First-principles data

the reaction HfHF* → HfH* + F* on Hf/N-terminated HfN(100) | rev-vdW-DF2 (remark: this method puts whole depositions too far uphill) | reaction energy at infinite separation of the adsorbed species 0.88 eV
β-Si3N4(0001) slab with 6.0 NH2 and 6.0 NH surface sites per nm², reaction N-H* + SiMe2Cl2 → N-SiMe2Cl* + HCl (first ligand exchange), 1.50 nm² cell | rev-vdW-DF2//r2SCAN+rVV10 (remark: not checked against measurements; other bonds change too) | energy of reaction ΔEr (reactants and products both separated) 0.07 eV | reaction energy ΔE from non-interacting reactants to adsorbed products, desorption not included -0.94 eV | desorption energy of the gas-phase product 1.01 eV
the reaction SiH2Cl2* → SiHCl2* + H* on Ni-terminated δ-Ni2Si(100) (axes b < a < c) precovered with 5.7 CO per nm², 1.05 nm² cell | RPBE//rev-vdW-DF2 (remark: not checked against measurements; the layer rearranges into a higher form than its reference, and a lower one may exist; an adsorbed state may be short-lived) | reaction energy at infinite separation of the adsorbed species 0.02 eV
hydrogen-terminated germanium (111) with one Ge-H bond per top-layer atom, etch step (*Ge)GeF3 + HF(g) + H2O(g) → *GeH + GeF4(g) + H2O(g) (HF breaking the last Ge-Ge back bond, with H2O as the proton's relay; once the site has reacted with 2 HF), 1.25 nm² cell | r2SCAN+rVV10 (remark: not checked against measurements; may include the relief of strain in an etched pit; other bonds change too; the product probably lies well above its usual form) | energy of reaction for infinitely separated reactants and products 1.37 eV
c-[CH(O)CHCHCHCH]* → CHCHCHCHCHO* on Pt(111) | rev-vdW-DF2 (remark: not checked against measurements) | reaction energy at infinite separation of the adsorbed species -0.12 eV
H/Si0.5Ge0.5(100)-(2×1) at a coverage of one H on each dimer atom, etch step (*Si)GeH3 → *SiH + GeH2(g) (GeH2 leaving; once the site has reacted with 2 H2), at the Ge that starts bonded to H at 1.53, H at 1.53, H at 1.54 and Si at 2.40 Å, whose 1.53 Å bond breaks, whose 2.40 Å bond breaks, 1.22 nm² cell | r2SCAN+rVV10 (remark: this method missed its lab check on desorption; may include the relief of strain in an etched pit; one random arrangement of the alloy) | reaction energy ΔE with the products at infinite separation 2.00 eV
(101) face of α-cristobalite (SiO2) bearing 4.9 single silanols (≡Si–OH) per square nanometre, reaction O-AlMe(OiPr)* + NH3 → O-AlMe(NH2)* + iPrOH (co-reactant's ligand exchange; following O-H* + AlMe2(OiPr) → O-AlMe(OiPr)* + CH4; the grafted Al is bonded to one O and one OH of the surface), 1.63 nm² cell | HSE06-D3(BJ)//r2SCAN+rVV10 with a ωB97M-V cluster correction (remark: not checked against measurements) | reaction energy ΔE from non-interacting reactants to adsorbed products, desorption not included -0.17 eV
amorphous sp²-bonded BN, reaction B-N + HCl → B-Cl + H-N of one molecule with one B-N bond, at one 1.44 Å bond picked for a low transition state, with the attacked B bonded to 3 N, and the leaving N to 3 B at angles of 106° and 112° to the bond | r2SCAN+rVV10 (remark: this method missed its lab check on reaction energies; the glass is a bond-switching model) | energy change on reaction, starting from the free gas and the gas-free glass (negative when favoured) -1.32 eV
scission of surface-bound RhCl(PF3)2 into surface-bound RhCl(PF3) and PF3 on Rh(100) | optB88-vdW//rev-vdW-DF2 (remark: this method puts whole depositions too far uphill; a bond is so stretched that an adsorbate may be little more than its pieces) | reaction energy at infinite separation of the adsorbed species -0.24 eV
otherwise clean Si(001)-2×1 with rebonded SB steps, reaction CH3* + H* → CH4(g) (recombinative desorption) at the two atoms of the upper terrace's last dimer (Si-CH3 and Si-H), 4.73 nm² cell | rev-vdW-DF2//r2SCAN+rVV10 (remark: not checked against measurements; its electronic state is in doubt; the steps were kept buckled, though a level form with spins is lower in some methods) | pre-desorption reaction energy (to adsorbed products) 1.49 eV
the reaction AlH3(N(CH3)3)* → AlH2(N(CH3)3)* + H* on Al-terminated Ni2Al3(10-11) | rev-vdW-DF2 (remark: this method puts whole depositions too far uphill) | reaction energy at infinite separation of the adsorbed species 0.09 eV
step Ti(C6H6)2* → Ti(C6H6)* + C6H6* on the (131) surface of C54-TiSi2 (a < b < c) with Si/Ti termination | r2SCAN+rVV10//rev-vdW-DF2 (remark: this method puts whole depositions too far uphill) | reaction energy at infinite separation of the adsorbed species -2.06 eV
amorphous-phase Ta3N5, reaction Ta-N + H2 → Ta-H + H-N of one molecule with one Ta-N bond, lowest found in a search over such bonds | rev-vdW-DF2 on r2SCAN+rVV10 geometries (remark: the same calculation in r2SCAN+rVV10 missed its lab check on reaction energies; a learned potential made the glass; the search is unsure in glasses with a metal; the attacked bond doesn't fully break) | energy change on reaction, starting from the free gas and the gas-free glass (negative when favoured) -0.26 eV
reaction NiCpN* → NiN* + (Cp)* on Al-terminated NiAl(100) | r2SCAN+rVV10//rev-vdW-DF2 (remark: this method puts whole depositions too far uphill) | reaction energy at infinite separation of the adsorbed species -0.24 eV
decomposition of CoCl2* to CoCl* + Cl* over silicon-terminated CoSi2(111) with preadsorbed iodine (6.3 atoms/nm²), 1.12 nm² cell | optB88-vdW//rev-vdW-DF2 (remark: this method puts whole depositions too far uphill; the layer rearranges into a lower form than its reference; the layer has a lower arrangement that the search missed) | reaction energy at infinite separation of the adsorbed species -0.54 eV
elementary step CH3CH2OH* → CH3CHOH* + H* on C2H5-covered Ru(0001) with 4.9 preadsorbed C2H5 per nm², 1.02 nm² cell | optB88-vdW//rev-vdW-DF2 (remark: not checked against measurements; the layer has a lower arrangement that the search missed; the search may have missed a lower arrangement of the layer) | reaction energy at infinite separation of the adsorbed species 0.32 eV